{"formula": "HZO", "sg": "Cmmm, no. 65", "case": "substitutional W impurity at the Hf site (W_Hf), Δμi = 0 for all elements, relative to the elemental phases", "xc": "r2SCAN with HSE06 band edges", "remark": "not checked against measurements", "formation energy ΔEf with the Fermi level at the center of the bandgap [eV]": 4.58, "stable charge state q at midgap EF [e]": 2}
{"formula": "bixbyite indium(III) oxide", "sg": "Ia-3, no. 206", "case": "substitutional Ga impurity at the In site (Ga_In), at the 8a Wyckoff position, CN = 6 (O), d_avg = 2.18 Å, Δμi = 0 for all exchanged species, referenced to the pure elements", "xc": "r2SCAN with HSE06 band edges", "remark": "not checked against measurements", "formation energy ΔEf with the Fermi level at the center of the bandgap [eV]": -0.16, "stable charge state q at midgap EF [e]": 0.00}
{"formula": "zinc-blende CdTe", "sg": "F-43m", "case": "Pt on Cd's site, with the pure elements as reservoirs", "xc": "rev-vdW-DF2 with HSE06 band edges", "remark": "not checked against measurements", "formation energy ΔEf with the Fermi level at the center of the bandgap [eV]": 2.08, "stable charge state q at midgap EF [e]": 0.00}
{"formula": "AlSb", "sg": "F-43m", "case": "Ni on Al's site, with the pure elements as reservoirs", "xc": "HSE06", "remark": "a hybrid suits this metal reservoir poorly; not checked against measurements", "formation energy ΔEf with the Fermi level at the center of the bandgap [eV]": 1.04, "stable charge state q at midgap EF [e]": -1, "formation energy in the 0 charge state with the Fermi level at the valence band maximum [eV]": 1.54, "formation energy in the -1 charge state with the Fermi level at the valence band maximum [eV]": 1.92, "formation energy in the -2 charge state with the Fermi level at the valence band maximum [eV]": 3.12}
{"formula": "MgAl2O4 spinel", "sg": "Fd-3m", "case": "As on Al's site, with the pure elements as reservoirs", "xc": "r2SCAN with HSE06 band edges", "remark": "not checked against measurements", "formation energy ΔEf with the Fermi level at the center of the bandgap [eV]": 7.52, "stable charge state q at midgap EF [e]": 0.00}
{"formula": "indium phosphide", "case": "substitutional Zr impurity at the In site (Zr_In), Δμi = 0 for all elements, relative to the elemental phases", "xc": "rev-vdW-DF2 with HSE06 band edges", "remark": "not checked against measurements", "formation energy ΔEf with the Fermi level at the center of the bandgap [eV]": -0.59, "stable charge state q at midgap EF [e]": 1}
{"formula": "anatase titanium dioxide", "sg": "I4_1/amd, no. 141", "case": "substitutional Sr impurity at the Ti site (Sr_Ti), Δμi = 0 for all elements, relative to the elemental phases", "xc": "rev-vdW-DF2 with HSE06 band edges", "remark": "not converged with the cell's size; not checked against measurements", "formation energy ΔEf with the Fermi level at the center of the bandgap [eV]": 5.88, "stable charge state q at midgap EF [e]": -2}
{"formula": "zinc blende silicon carbide", "case": "substitutional W impurity at the C site (W_C), Δμi = 0 for all elements, relative to the elemental phases", "xc": "rev-vdW-DF2 with HSE06 band edges", "remark": "not checked against measurements", "formation energy ΔEf with the Fermi level at the center of the bandgap [eV]": 7.90, "stable charge state q at midgap EF [e]": 2}
{"formula": "cubic aluminum phosphide", "case": "substitutional Ge impurity at the P site (Ge_P), Δμi = 0 for all elements, relative to the elemental phases", "xc": "r2SCAN with HSE06 band edges", "remark": "not checked against measurements", "formation energy ΔEf with the Fermi level at the center of the bandgap [eV]": 2.59, "stable charge state q at midgap EF [e]": -1}
{"formula": "zinc blende GeSi", "case": "substitutional Se impurity at the Ge site (Se_Ge), Δμi = 0 for all elements, relative to the elemental phases", "xc": "rev-vdW-DF2 with HSE06 band edges", "remark": "not checked against measurements", "formation energy ΔEf with the Fermi level at the center of the bandgap [eV]": 1.48, "stable charge state q at midgap EF [e]": 1}
{"formula": "monoclinic zirconium dioxide", "sg": "P2_1/c, no. 14", "case": "substitutional Ru impurity at the Zr site (Ru_Zr), Δμi = 0 for all elements, relative to the elemental phases", "xc": "rev-vdW-DF2 with HSE06 band edges", "remark": "not checked against measurements", "formation energy ΔEf with the Fermi level at the center of the bandgap [eV]": 9.05, "stable charge state q at midgap EF [e]": 0.00}
{"formula": "cuprite copper(I) oxide", "case": "Zn interstitial defect (Zn_i), Δμi = 0 for all elements, relative to the elemental phases", "xc": "r2SCAN with HSE06 band edges", "remark": "a lower state may be missing; not checked against measurements", "formation energy ΔEf with the Fermi level at the center of the bandgap [eV]": 1.95, "stable charge state q at midgap EF [e]": 1}
{"formula": "B-niobium(V) oxide", "case": "substitutional In impurity at the Nb site (In_Nb), Δμi = 0 for all elements, relative to the elemental phases", "xc": "HSE06", "remark": "a hybrid suits this metal reservoir poorly; not checked against measurements", "formation energy ΔEf with the Fermi level at the center of the bandgap [eV]": 6.26, "stable charge state q at midgap EF [e]": -2, "formation energy in the 0 charge state with the Fermi level at the valence band maximum [eV]": 8.32, "formation energy in the -1 charge state with the Fermi level at the valence band maximum [eV]": 9.19, "formation energy in the -2 charge state with the Fermi level at the valence band maximum [eV]": 10.44}
{"formula": "Al7BN8", "sg": "Cm, no. 8", "case": "C interstitial defect (C_i), chemically ordered alloy, elemental reservoirs (Δμi = 0 for all species)", "xc": "r2SCAN with HSE06 band edges", "remark": "a lower state may be missing; not checked against measurements", "formation energy ΔEf with the Fermi level at the center of the bandgap [eV]": 4.03, "stable charge state q at midgap EF [e]": 2}
{"formula": "2H-molybdenum ditelluride", "sg": "P6_3/mmc, no. 194", "case": "Cu interstitial defect (Cu_i), Δμi = 0 for all elements, relative to the elemental phases", "xc": "r2SCAN+rVV10 with HSE06 band edges", "remark": "a lower state may be missing; not checked against measurements", "formation energy ΔEf with the Fermi level at the center of the bandgap [eV]": 0.94, "stable charge state q at midgap EF [e]": 1}
{"formula": "CuAu-I AlGaAs2", "case": "substitutional Cu impurity at the Ga site (Cu_Ga), chemically ordered alloy, elemental reservoirs (Δμi = 0 for all species)", "xc": "HSE06", "remark": "not checked against measurements", "formation energy ΔEf with the Fermi level at the center of the bandgap [eV]": 1.80, "stable charge state q at midgap EF [e]": -2, "formation energy in the 0 charge state with the Fermi level at the valence band maximum [eV]": 2.53, "formation energy in the -1 charge state with the Fermi level at the valence band maximum [eV]": 2.87, "formation energy in the -2 charge state with the Fermi level at the valence band maximum [eV]": 3.65}
{"formula": "α-silicon nitride", "case": "substitutional Pb impurity at the Si site (Pb_Si), at the 6c position, 4 × N at ⟨d⟩ = 1.74 Å, Δμ = 0 for every species exchanged, relative to its elemental phase", "xc": "r2SCAN with HSE06 band edges", "remark": "not converged with the cell's size; not checked against measurements", "formation energy ΔEf with the Fermi level at the center of the bandgap [eV]": 7.07, "stable charge state q at midgap EF [e]": 0.00}
{"formula": "indium arsenide", "case": "substitutional Al impurity at the In site (Al_In), Δμi = 0 for all elements, relative to the elemental phases", "xc": "HSE06", "remark": "not checked against measurements", "formation energy ΔEf with the Fermi level at the center of the bandgap [eV]": -0.48, "stable charge state q at midgap EF [e]": 0.00, "formation energy in the 0 charge state with the Fermi level at the valence band maximum [eV]": -0.48}
{"formula": "aluminum arsenide", "case": "substitutional Pb impurity at the Al site (Pb_Al), Δμi = 0 for all elements, relative to the elemental phases", "xc": "HSE06", "remark": "a lower state may be missing; not checked against measurements", "formation energy ΔEf with the Fermi level at the center of the bandgap [eV]": 1.97, "stable charge state q at midgap EF [e]": 1, "formation energy in the +1 charge state with the Fermi level at the valence band maximum [eV]": 0.93, "formation energy in the 0 charge state with the Fermi level at the valence band maximum [eV]": 2.52, "formation energy in the -1 charge state with the Fermi level at the valence band maximum [eV]": 4.47}
{"formula": "gallium phosphide", "case": "substitutional F impurity at the P site (F_P), Δμi = 0 for all elements, relative to the elemental phases", "xc": "r2SCAN with HSE06 band edges", "remark": "not checked against measurements", "formation energy ΔEf with the Fermi level at the center of the bandgap [eV]": -0.64, "stable charge state q at midgap EF [e]": 0.00}
{"formula": "α-germanium selenide", "case": "substitutional Ga impurity at the Ge site (Ga_Ge), Δμi = 0 for all elements, relative to the elemental phases", "xc": "HSE06", "remark": "not checked against measurements", "formation energy ΔEf with the Fermi level at the center of the bandgap [eV]": -0.17, "stable charge state q at midgap EF [e]": -1, "formation energy in the +1 charge state with the Fermi level at the valence band maximum [eV]": -0.37, "formation energy in the 0 charge state with the Fermi level at the valence band maximum [eV]": 0.06, "formation energy in the -1 charge state with the Fermi level at the valence band maximum [eV]": 0.51}
{"formula": "indium aluminum nitride InAl7N8", "sg": "Cm, no. 8", "case": "substitutional Fe impurity at the Al site (Fe_Al), ordered-alloy cell, site 2a, N coordination number 4, mean distance to these N atoms 1.91 Å, with elemental reference states as the atomic chemical potentials", "xc": "r2SCAN with HSE06 band edges", "remark": "not checked against measurements", "formation energy ΔEf with the Fermi level at the center of the bandgap [eV]": 3.43, "stable charge state q at midgap EF [e]": 0.00}
{"formula": "gallium arsenide", "case": "substitutional Mg impurity at the Ga site (Mg_Ga), Δμi = 0 for all elements, relative to the elemental phases", "xc": "r2SCAN with HSE06 band edges", "remark": "not checked against measurements", "formation energy ΔEf with the Fermi level at the center of the bandgap [eV]": -0.02, "stable charge state q at midgap EF [e]": -1}
{"formula": "B-Ta2O5", "sg": "C2/c", "case": "W on Ta's site, with the pure elements as reservoirs", "xc": "rev-vdW-DF2 with HSE06 band edges", "remark": "not checked against measurements", "formation energy ΔEf with the Fermi level at the center of the bandgap [eV]": 1.99, "stable charge state q at midgap EF [e]": 1}